Computed values

B2Ir3 (Imma, orthorhombic), -1.5% uniaxial strain along [001], other dimensions held by MACE-MPA-0 (machine-learned potential) → E_strain 4.208 meV atom⁻¹, σ (uniaxial, tension positive) -7.734 GPa
Mo2Re2SSe7 (Cm, monoclinic), +0.8% uniaxial strain along [001] by r2SCAN+D3(BJ) → a 26.50 Å, b-axis lattice constant 3.211 Å, lattice constant c 5.824 Å, crystallographic density Dx 7.892 g/cm^3, mean nearest-neighbor separation 2.479 Å, minimum first-shell coordination distance d_min of S 2.348 Å